DFT results

Formula, Space group, Theory, Large-polaron binding energy for holes [meV], Electron polaron binding energy (Fröhlich model) [meV]
BS2, P21/c, r2SCAN, 30, 18